Simulation summary

## Al₃InP₄ (No. 215)
PBE+D4 results
transverse speed of sound in a polycrystal: 3.695 km/s
elastic Debye temperature: 441.5 K

## Pb₂ZrTiO₆ (No. 99)
HSEsol results
calculated band gap: 2.93 eV

## Zn₃SeTe₂ (No. 156), (112̄0) surface, film 8.4 angstroms in thickness
HSE06@PBE results
electron affinity: 3.24 eV

## TiIrO4 (Cmmm), (100) surface, 9.5 Å film
LDA results
surface energy: 1.78 J/m2

## α-Ti, (0001) surface, film 9.2 angstroms in thickness
PBEsol results
surface energy: 2.16 J/m2
lab value: Ti (P63/mmc): mean surface energy 1.7 J/m²

## Si₄Ge₃C (No. 215)
r2SCAN results
volume: 18.2 Å³/atom

## HfSnS₄ (No. 74)
MACE-MPA-0 (machine-learned potential) results
elastic Debye temperature: 252.4 K

## GeSb₂Te₄, two-dimensional (2D) nanosheet
PBE results
remark: doubtful
ionization potential: 4.99 eV

## SnGeSeTe (No. 160), (112̄0) surface, film 8.4 angstroms in thickness
HSE06@PBE results
calculated smallest direct gap: 1.098 eV

## TaVTeSe₇ (No. 1)
PET-OMat-S (machine-learned potential) results
formation energy: -0.42 eV/atom

## Lu2PBi (R-3m)
PBEsol results
density of states within about 0.2 eV of the Fermi level: 0.332 states/eV per atom
mean Fermi velocity: 5.535 10⁵ m/s

## β-TiCl3 (P63/mcm), Mn substituting for Ti, 1 in 6
rev-vdW-DF2 results
lattice constant a: 6.167 Å
lattice constant c: 5.762 Å
mean distance from the doped site to its 6 nearest neighbours: 2.489 Å
change in volume per atom: 1.583 %